Computed values

We ran RPBE//rev-vdW-DF2 on the reaction CH3OH* → CH3O* + H* on Mo(110) precovered with 10.7 F per nm² (1.12 nm² cell) (remark: the layer has a lower arrangement that the search missed; the barrier may be too high, as the path starts above the reactants' lowest state; counts from the reactant's rearranged layer; the top may be too high, as its layer is in a higher form than the reactant's) and found that its reverse activation barrier from the separately adsorbed products is 2.27 eV and its energy of the transition state less that on the clean surface, both relative to the gas is 0.78 eV.